First-principles data

Within ωB97X-D3(BJ), gaseous AuMe(CO)⁺ (doublet, cation of: carbonyl(methyl)gold) is found to have a Hirshfeld charge of the gold atom of 0.56 e, a Hirshfeld charge of the methyl ligand of 0.21 e, a CO ligand charge (Hirshfeld) of 0.23 e, a Hirshfeld spin population on the Au atom of 0.42, a CH3 spin population (Hirshfeld) of 0.56 and a Hirshfeld spin population on the carbonyl ligand of 0.01.
Ga- and Ta-codoped o-Hf0.5Zr0.5O2 (Pca2₁), Ga at 6.25% and Ta at 6.25% of the cation sublattice (stress-free, one quasi-random Hf14Zr14Ga2Ta2O64 cell, single domain, axis 1 the long one and 3 along the polarization as counted from fluorite) was studied in GGA-PBEsol (remark: not checked against measurements), where its piezoelectric coefficient d33 equals -2.1 pm/V, its piezoelectric coefficient d31 equals -5.0 pm/V, its piezoelectric coefficient d32 equals -2.2 pm/V, its piezoelectric coefficient d15 equals -4.4 pm/V, its piezoelectric coefficient d24 equals 10.5 pm/V and its clamped-film piezoelectric coefficient d33,f along c equals -4.21 pm/V.
A surface Ga atom (bonded to 4 N; 1.7 Å below the surface's top heavy atom; one of 6 alike) of GaN(10-10) with coadsorbed NH2 and H, one on each first-layer Ga and N atom, respectively was studied in HSE06 ΔSCF on r2SCAN+rVV10 geometries (remark: its lab check passed, but had no case like this; its calibration, in a metal, may not carry over), where its Ga 2p3/2 CEBE (vs. vacuum, calibrated to one measured line) equals 1121.19 eV.
gaseous ReH3 (name: rhenium trihydride) was studied in ωB97M-V//ωB97X-D3(BJ) (remark: not checked against measurements; a ground state's spin is unsure), where its vertical ionization potential equals 9.00 eV, its adiabatic ionization energy (AIE) equals 7.71 eV and its vertical first electron affinity equals 1.49 eV.
Within transition-state theory on rev-vdW-DF2//r2SCAN+rVV10, the reaction O-H* + Ru(EtCp)2 → O-Ru(EtCp)* + EtCpH (Ru(EtCp)2 = bis(ethylcyclopentadienyl)ruthenium) at a full inhibitor layer of aniline (bound by aniline + OH* → C6H6N* + H2O; 2.7 per nm²) on a-TiO2 (4.1 OH/nm²) (1.46 nm² cell, gas at 10 Pa) (remark: not checked against measurements; one patch of a glass that a learned potential made; with estimated vibrations) is found to have a log10(net TOF / s⁻¹) at 150 °C, without competing reactions of -21.0, a log10(net TOF / s⁻¹) at 250 °C, without competing reactions of -17.3 and a log10(net TOF / s⁻¹) at 350 °C, without competing reactions of -14.8.
Within r2SCAN ΔSCF, a random atom in indium zinc oxide (amorphous, 1 In per 2 Zn) (defect-free) (remark: not checked against measurements; a learned potential made the glass) is found to have a ΔEB(In 3d) relative to the In average in the defect-free film (mean of 4 sites) of 0.01 eV, an Eb(In 3d, lowest of 4 sites) − Eb(In 3d, defect-free film mean) of -0.20 eV, a ΔBE(In 3d) relative to the In mean in the defect-free film (max of 4 sites) of 0.22 eV, an In 3d binding energy shift scatter (1σ, 4 sites) of 0.20 eV, a ΔEB(O 1s) relative to the O average in the defect-free film (mean of 16 sites) of 0.04 eV and an Eb(O 1s, lowest of 16 sites) − Eb(O 1s, defect-free film mean) of -0.41 eV.
the aqueous cleavage of the Si-O bond of Si(OH)2-O in the ring Si(OH)2O(SiH2O) (a cluster model of strained SiO2) by HF (3 further explicit waters, etchant at 1 mol/L, associative path) was studied in ωB97M-V/SMD//B3LYP-D4 (remark: this method missed its lab check), where its ΔG(separated reactants → reactant complex) at 25 °C equals 18.1 kJ mol⁻¹, its Gibbs free energy of the first transition state (Si-F bond formation) relative to the separated reactants at 25 °C equals 29.8 kJ mol⁻¹, its Gibbs free energy of the intermediate (adduct) relative to the separated reactants at 25 °C equals -17.0 kJ mol⁻¹ and its Gibbs free energy change from the separated reactants to the product complex at 25 °C equals -102.0 kJ mol⁻¹.
the reaction CH3C(N)NC(CH2)O* + O* → CH3C(N)NC(CH)O* + OH* on Cu(111) was studied in harmonic transition-state theory on optB88-vdW//rev-vdW-DF2 (remark: the same calculation in rev-vdW-DF2 missed its lab check on barriers), where its log10 k_fwd (s⁻¹ per site, unit coverages) at 200 °C equals 1.1, its log10 k_fwd (s⁻¹ per site, unit coverages) at 300 °C equals 3.2, its log10 k_fwd (s⁻¹ per site, unit coverages) at 400 °C equals 4.7 and its log₁₀(k_−1/s⁻¹), reverse step, per site with θ = 1 for each reacting adsorbate, T = 300 °C equals 5.1.
An inhibitor layer of (tert-butyl)(dimethylamino)dimethylsilane (bound by SiMe2(tBu)(NMe2) + H* → SiC6H15* + C2H7N) on amorphous SiO2 with 4.1 OH per nm² (1.45 nm² cell, 0.7 molecules per nm²) was studied in r2SCAN+rVV10 (remark: one patch of a glass that a learned potential made; the slab has a lower form), where its fraction of surface area covered by the molecules' vdW spheres equals 0.31, its largest pinhole diameter equals 8.5 Å and its mean height of the topmost atoms of the molecules above the surface equals 3.6 Å.
A substitutional cobalt impurity at the nickel site in nickel disilicide (NiSi2) [Fm-3m, No. 225] was studied in RPBE + defect scattering theory (remark: not checked against measurements; the real crystal may never be dilute in its defects), where its specific residual resistivity (dilute limit) equals 1.08 μΩ cm per at.%.
acac* → CH3C(O)CHC(CH2)O* + H* on Al/Co-terminated CoAl(110) (acac: acetylacetonate) was studied in harmonic transition-state theory on r2SCAN+rVV10//rev-vdW-DF2 (remark: the same calculation in rev-vdW-DF2 missed its lab check on barriers; the slab's lower magnetic state isn't used), where its log10 k_fwd (s⁻¹) at 200 °C equals 7.3, its log10 k_fwd (s⁻¹) at 300 °C equals 8.3, its log10 k_fwd (s⁻¹) at 400 °C equals 9.0 and its log₁₀(k_−1/s⁻¹), reverse step, per site with θ = 1 for each reacting adsorbate, T = 300 °C equals 4.4.
the product-side complex along the gas-phase abstraction path from MoCl4 + SiH3 to MoCl3 + SiH3Cl (quartet) was studied in PBE0-D3(BJ)//ωB97X-D3(BJ) (remark: not checked against measurements), where its ΔH(298 K) relative to separated reactants equals -128.3 kJ mol⁻¹.
Within r2SCAN on r2SCAN+rVV10 geometries, the reaction In-O + H2O → In-OH + H-O of one molecule with one In-O bond in InGaZnO4 (amorphous) (at one 2.27 Å bond picked as typical, with the attacked In bonded to 6 O, and the leaving O to 2 Ga, 1 Zn and 1 In at angles of 95°, 96° and 96° to the bond) (remark: the same calculation in r2SCAN+rVV10 missed its lab check on reaction energies; a learned potential made the glass; other bonds change too; the search is unsure in glasses with a metal; the attacked bond doesn't fully break) is found to have an energy of reaction from the separated gas molecule and glass, negative when energetically favored of 0.89 eV.
AlMeCl2 adsorbed on amorphous HfO2 with 6.7 OH per nm² (coverage 0.84 per nm², intact) was studied in r2SCAN+rVV10 (remark: partly dissociated, with a bond stretched by over 18%; one small patch, and a learned potential made the glass), where its net Bader charge of the adsorbate equals 0.12 e and its vacuum level shift ΔE_vac due to adsorption equals 0.90 eV.
Within PBE0-D3(BJ) on r2SCAN+rVV10 geometries, the reaction Si-CH3 + NH3 → Si-NH2 + CH4 of one molecule with one Si-CH3 bond in a-SiC:H with 42 at.% H (modeled as Si40C44H60) (at one 1.89 Å bond picked as typical, with the attacked Si bonded to 4 C, and the leaving C to 3 H and 1 Si at angles of 104°, 109° and 122° to the bond) (remark: not checked against measurements; the glass is a bond-switching model) is found to have a reactant complex energy with respect to the isolated molecule and the empty glass of -0.37 eV.
Within B2GP-PLYP-D3(BJ)//ωB97X-D3(BJ), gaseous GaBr3(PMe3) (name: tribromo(trimethylphosphine)gallium) (remark: not checked against measurements) is found to have a vertical ionization potential of 9.35 eV, an adiabatic ionization energy (AIE) of 8.95 eV, an EA (adiabatic) of 0.80 eV and a negative-ion vertical detachment energy of 2.31 eV.
The reaction phenol → C6H5O* + H* (by C-H scission) on clean Mo(110) (1.12 nm² cell) was studied in optB88-vdW//r2SCAN+rVV10 (remark: r2SCAN+rVV10 missed its lab check on barriers), where its transition-state energy relative to the adsorbed state equals 0.92 eV and its ETS − E(separated reactants) equals -1.56 eV.
Within r2SCAN on r2SCAN+rVV10 geometries, a surface Ru atom (bonded to 6 Al and 4 Ru, and to O of the adsorbate; level with the adsorbate-free surface's top heavy atom) beside intact adsorbed EtCOOH on bare, unpassivated (110) RuAl (coverage 1.00 per nm²) is found to have a ground-state QTAIM charge of Ru of -1.53 e and a Bader charge of Ru with the core hole (hole charge included) of -1.40 e.
the aqueous oxidation of the Si-Si bond of SiH2(SiH3)-SiH3 (a cluster model of silicon) by H2O2 with NH3 (3 further explicit waters, etchant at 1 mol/L, its parts already together, multistep oxidation) was studied in PBE0-D3(BJ)/SMD//B3LYP-D4 (remark: this method missed its lab check), where its ΔG(separated reactants → reactant complex) at 25 °C equals 26.8 kJ mol⁻¹, its G_rel of the Si–O bond-forming, H-transfer transition state TS1 (25 °C, zero at separated reactants) equals 65.6 kJ mol⁻¹, its Gibbs free energy of the intermediate (adduct) relative to the separated reactants at 25 °C equals 59.7 kJ mol⁻¹, its Gibbs energy at 25 °C of the 2nd TS (forming bond Si–O, breaking bonds Si–Si and O–O) minus that of the separated reactants equals 79.0 kJ mol⁻¹ and its Gibbs free energy change from the separated reactants to the product complex at 25 °C equals -444.4 kJ mol⁻¹.
Within HISS, carbon substituting for oxygen near the interface of amorphous Al2O3 on amorphous InGaZnO4 (1.2 Å into the amorphous InGaZnO4 from interface 1) (remark: one site in one model; one charge is only metastable; includes a wider rearrangement of the stack; its depth differs with its charge; the same calculation in HSE06 missed its lab check) is found to have a (0/-1) charge transition level above the a-InGaZnO4 VBM of 4.84 eV and a (0/-2) charge transition level above the a-InGaZnO4 VBM of 4.67 eV.
H2O(ads) on Ru(0001) with an initial EtCp coverage of 1.9 per nm² (1.59 nm² cell) was studied in RPBE//rev-vdW-DF2 (remark: the same calculation in rev-vdW-DF2 missed its lab check on clean surfaces; the clean surface's cell may differ in width), where its ΔE_ads relative to the clean surface (positive = weaker adsorption) equals 0.34 eV.
Within B2GP-PLYP-D3(BJ)//ωB97X-D3(BJ), the gas-phase ion-pair formation e⁻ + MoCl4(PMe3)2 → MoCl3(PMe3)2⁺ + Cl⁻ + e⁻ (remark: not checked against measurements) is found to have a 0 K thermochemical threshold energy of 5.65 eV.
polar orthorhombic (Pca21) ZrO2 with Ge on 6.25% of the cation sites ((111) film at +2% biaxial strain, one quasi-random Zr30Ge2O64 cell, single domain, axis 1 the long one and 3 along the polarization as counted from fluorite) was studied in r2SCAN+rVV10 (remark: not checked against measurements; the polar phase is strongly distorted), where its elastic constant C11 equals 240 GPa, its elastic constant C22 equals 355 GPa, its elastic constant C33 equals 367 GPa, its elastic constant C23 equals 121 GPa, its elastic constant C13 equals 66 GPa and its elastic constant C12 equals 89 GPa.
the fourth transition state in the aqueous cleavage of the Si-O bond of Si(OSiH3)2(NH2)-OSiH3 (a cluster model of silicon oxynitride) by HF with H3O⁺ (3 further explicit waters, etchant at 1 mol/L, its parts already together, associative path; at this point: Si-O breaks) was studied in B3LYP-D4/C-PCM, where its Si–O distance to the leaving group equals 3.113 Å and its magnitude of the imaginary frequency ν‡ equals 47 1/cm.